Simulation summary

We ran r²SCAN on hexagonal Hf3Zr3FeTe2 in P-62m, #189 and found that its nearest-neighbour Hf–Fe distance is 2.58 angstrom and its nearest-neighbour Zr–Te distance is 2.97 angstrom.